| Compound | Space group | Theory | Colour CIELAB (L*) | Colour CIELAB (a*) | Colour CIELAB (b*) | Colour CIELAB (C*) |
|---|---|---|---|---|---|---|
| La2Pt4ZnGa3 | #115 | DFT-r2SCAN | 76 | 5 | 10 | 11 |
| Fe2Pt3Zn | #123 | DFT-r2SCAN | 81 | -2 | 3 | 4 |
| La2Ru3RhSi4 | #115 | DFT-r2SCAN | 74 | -3 | 6 | 7 |
| AuGeAs2 | #122 | DFT-r2SCAN | 68 | 2 | 3 | 4 |